SrO in P6<sub>3</sub>/mmc, #194
functional: DD-r2SCANH
computed lowest direct bandgap: 5.425 eV
experimental value: SrO (phase not stated): smallest direct gap 5.79 eV (2 K, at X)

ZrVGa in I4/mmm
functional: PET-OMat-S (machine-learned potential)
lowest zone-center optical phonon frequency (negative if imaginary): 108.4 cm^-1